1. GaN, Sn atom occupying a Ga lattice site adjacent to H in an interstitial position (Sn_Ga–Hᵢ), charge +1, spin 1/2, about Cs symmetry, nucleus: Ga with 4 N at 1.93 to 1.95 Å, 3.27 Å from the atom with the most spin, mean of 2 alike: HSE (remark: this charge is never the stable one; the isotropic part lacks core polarization) principal ⁶⁹Ga hyperfine value (smallest in size) 28.4 MHz, principal ⁶⁹Ga hyperfine value (middle in size) 29.2 MHz, principal ⁶⁹Ga hyperfine value (largest in size) 38.1 MHz